Computed values

crystal; symmetry; method; net magnetic moment μ [μB/atom]
BaAs4O6Te; P6/mmm, No. 191; optB86b-vdW; 0.0
NbIO6; R-3, No. 148; r2SCAN+D4; 0.0
W5Ge3; I4/mcm, No. 140; DFT-r2SCAN; 0.0
CaYGe3; Cmcm, No. 63; DFT-r2SCAN; 0.0
TiMoN2; R-3m, No. 166; r2SCAN+rVV10; 0.0
rock-salt ZrO; Fm-3m; DFT-PBE; 0.0
ThIr3B2; P6/mmm, No. 191; DFT-PBE; 0.0
iridium diboride; I4/mmm, No. 139; r2SCAN+rVV10; 0.0